With r2SCAN+rVV10, we obtain for Sn<sub>3</sub>SbSe<sub>6</sub>(10-2) surface (space group P2<sub>1</sub>/m) an electron work function of 4.97 eV. With r2SCAN meta-GGA, we obtain for D022 tantalum trialuminide(110) surface an electron work function of 4.03 eV. In experiments on TaAl3 (phase not stated), the work function is 3 eV (1500 K, approximate). Calculations on Sc<sub>2</sub>Mg<sub>2</sub>Co(001) surface (space group I4/mmm) with r2SCAN meta-GGA yield an electron work function of 3.16 eV. With r2SCAN meta-GGA, we obtain for Heusler Ni<sub>2</sub>TiIn(331) surface (no spin) an electron work function of 4.04 eV. Calculations on La<sub>3</sub>PtSn(103) surface (space group Pnma) with r2SCAN+rVV10 yield an electron work function of 2.66 eV. With r2SCAN meta-GGA, we obtain for Sc<sub>2</sub>OsIr(331) surface (space group Fm-3m) an electron work function of 4.06 eV. With r2SCAN meta-GGA, we obtain for LaZrPt(001) surface (space group P4/nmm) an electron work function of 2.39 eV. With r2SCAN meta-GGA, we obtain for the (010) surface of Cu6Sn5 (space group C2/c) an electron work function of 4.39 eV.